compound & space group & system & theory & theoretical VBM–CBM gap [eV] \\
\hline
TiSnS$_{4}$ & P$\bar{3}$m1, trigonal & biaxially strained by +2.25% in the (0001) plane & HSE06+D3(BJ) & 1.21 \\
TiSi$_{2}$C$_{3}$ & P3m1, trigonal & at a pressure of 10 GPa & DFT-r2SCAN & 1.48 \\
Zr4Ta4Si3Ge & Amm2 & - & DFT-r2SCAN & 0.00 \\
Sn4CGe3 & Amm2 & - & DFT-PBEsol & 0.00 \\
Rb$_{2}$VI$_{3}$F & Immm, orthorhombic & constrained to the K$_{2}$VI$_{3}$F lattice & PBEsol+DMFT & 2.69 \\
Sc$_{2}$InAlN$_{4}$ & Cmmm, orthorhombic & ε$_{biax}$ = -3% in the (100) plane, all other strains zero & DFT-PBEsol & 0.67 \\
Ti$_{3}$CuRh$_{2}$ & P4/mmm, tetragonal & - & HISS & 0.00 \\
BiAlO3 & Cm & - & r²SCAN+D4 & 2.60 \\
ScTiPt$_{4}$Al$_{2}$ & P4/mmm, tetragonal & constrained to the ScTiNi$_{4}$Al$_{2}$ lattice & DFT-r2SCAN & 0.00 \\
SrNi$_{2}$Cu$_{3}$ & P6/mmm, hexagonal & - & DFT-PBEsol & 0.00 \\
Cu$_{2}$HgSiSe$_{4}$ & I$\bar{4}$2m, tetragonal & - & DFT-HSE06 & 1.01 \\
TiW$_{2}$O$_{8}$ & P$\bar{3}$m1, trigonal & constrained to the HfW$_{2}$O$_{8}$ lattice & HSE06+D3 & 3.85 \\